DFT results

crystal; space group; case; theory; remark; result
Y3MoO6; R-3; -; PBEsol+DMFT; -; "largest screened d-shell local moment in the paramagnetic phase 2.757 μ_B; largest equal-time local magnetic moment of any d shell 2.926 μ_B"
GeRu₂O₆; P-31m, trigonal; in the PbRu₂O₆ lattice; PBEsol+DMFT; -; "largest screened d-shell local moment in the paramagnetic phase 1.219 μ_B; largest equal-time local magnetic moment of any d shell 2.010 μ_B"
RuPt₂CuAl₂; P-4m2, tetragonal; -; PBEsol+DMFT; -; "largest screened d-shell local moment in the paramagnetic phase 0.404 μ_B; largest equal-time local magnetic moment of any d shell 1.641 μ_B; quasiparticle mass renormalization 1.254"
PtPdNi₄; F-43m, cubic; in the MnPdNi₄ lattice; PBEsol+DMFT; -; "largest screened d-shell local moment in the paramagnetic phase 0.522 μ_B; largest equal-time local magnetic moment of any d shell 1.041 μ_B; quasiparticle mass renormalization 2.696"
MnFePt; Imm2, orthorhombic; in the MnFeNi lattice; PBEsol+DMFT; -; "largest screened d-shell local moment in the paramagnetic phase 0.629 μ_B; largest equal-time local magnetic moment of any d shell 2.144 μ_B; quasiparticle mass renormalization 1.690"
NbSe; P-6m2; on the lattice of NbS; PBEsol+DMFT; -; "largest screened d-shell local moment in the paramagnetic phase 0.087 μ_B; largest equal-time local magnetic moment of any d shell 1.725 μ_B; quasiparticle mass renormalization 1.108"
HfMoCu; P4/nmm, tetragonal; -; PBEsol+DMFT; -; "largest screened d-shell local moment in the paramagnetic phase 0.051 μ_B; largest equal-time local magnetic moment of any d shell 1.738 μ_B; quasiparticle mass renormalization 1.031"
TiPtS₂Se₂; P-3m1, trigonal; at 6 GPa; PBEsol+DMFT; -; "largest screened d-shell local moment in the paramagnetic phase 0.077 μ_B; largest equal-time local magnetic moment of any d shell 1.491 μ_B; quasiparticle mass renormalization 1.079"
molybdenum disilicide; P4/mmm, tetragonal; in the FeSi₂ lattice; PBEsol+DMFT; -; "largest screened d-shell local moment in the paramagnetic phase 0.125 μ_B; largest equal-time local magnetic moment of any d shell 1.651 μ_B; quasiparticle mass renormalization 1.092"
Pt10CuNi; Imm2; -; PBEsol+DMFT; -; "largest screened d-shell local moment in the paramagnetic phase 0.478 μ_B; largest equal-time local magnetic moment of any d shell 1.062 μ_B; quasiparticle mass renormalization 1.149"
CoPtSi₄; P4/mmm, tetragonal; -; PBEsol+DMFT; -; "largest screened d-shell local moment in the paramagnetic phase 0.020 μ_B; largest equal-time local magnetic moment of any d shell 1.281 μ_B; quasiparticle mass renormalization 1.042"
Ti2GeC; R-3m; -; PBEsol+DMFT; -; "largest screened d-shell local moment in the paramagnetic phase 0.104 μ_B; largest equal-time local magnetic moment of any d shell 1.565 μ_B; quasiparticle mass renormalization 1.150"
Ta₃Pd; Pm-3n, cubic; -; PBEsol+DMFT; -; "largest screened d-shell local moment in the paramagnetic phase 0.010 μ_B; largest equal-time local magnetic moment of any d shell 0.893 μ_B; quasiparticle mass renormalization 1.007"
BaRu₂S₄O₂; C2, monoclinic; in the CaRu₂S₄O₂ lattice; PBEsol+DMFT; -; "largest screened d-shell local moment in the paramagnetic phase 0.133 μ_B; largest equal-time local magnetic moment of any d shell 1.580 μ_B; quasiparticle mass renormalization 1.121"
Fe₃Ni₃Ga₂; Fmmm, orthorhombic; -; PBEsol+DMFT; -; "largest screened d-shell local moment in the paramagnetic phase 2.308 μ_B; largest equal-time local magnetic moment of any d shell 2.588 μ_B"
Cu₂CrS₄; I-42m, tetragonal; at 4 GPa; PBEsol+DMFT; -; "largest screened d-shell local moment in the paramagnetic phase 0.034 μ_B; largest equal-time local magnetic moment of any d shell 1.847 μ_B"
ordered CuSn₀.₅Si₀.₅O₃; Pmm2, orthorhombic; -; PBEsol+DMFT; not the ground state; "largest screened d-shell local moment in the paramagnetic phase 0.859 μ_B; largest equal-time local magnetic moment of any d shell 0.941 μ_B"
Mn₂InGe; I4mm, tetragonal; -; PBEsol+DMFT; -; "largest screened d-shell local moment in the paramagnetic phase 3.403 μ_B; largest equal-time local magnetic moment of any d shell 3.588 μ_B"
Ti3W3Ge2Si; P-62m; -; PBEsol+DMFT; -; "largest screened d-shell local moment in the paramagnetic phase 0.099 μ_B; largest equal-time local magnetic moment of any d shell 1.586 μ_B; quasiparticle mass renormalization 1.055"
Mn₅Ir; C2/m, monoclinic; -; PBEsol+DMFT; not the ground state; "largest screened d-shell local moment in the paramagnetic phase 1.076 μ_B; largest equal-time local magnetic moment of any d shell 2.306 μ_B; quasiparticle mass renormalization 2.057"
ZrNi₂P₂; I4/mmm, tetragonal; +0.5% (100) biaxial strain; PBEsol+DMFT; -; "largest screened d-shell local moment in the paramagnetic phase 0.011 μ_B; largest equal-time local magnetic moment of any d shell 0.953 μ_B; quasiparticle mass renormalization 1.078"
TiWS₂Te₂; P-6m2, hexagonal; [11-20] axis strained uniaxially by -2%; PBEsol+DMFT; -; "largest screened d-shell local moment in the paramagnetic phase 0.149 μ_B; largest equal-time local magnetic moment of any d shell 1.453 μ_B; quasiparticle mass renormalization 1.095"
Mg4MnSe2Te3; Imm2; on the lattice of Cd4MnSe2Te3; PBEsol+DMFT; -; "largest screened d-shell local moment in the paramagnetic phase 4.842 μ_B; largest equal-time local magnetic moment of any d shell 4.859 μ_B"
Mo₂Ga₂C; P6₃/mmc, hexagonal; -; PBEsol+DMFT; -; "largest screened d-shell local moment in the paramagnetic phase 0.107 μ_B; largest equal-time local magnetic moment of any d shell 1.739 μ_B; quasiparticle mass renormalization 1.089"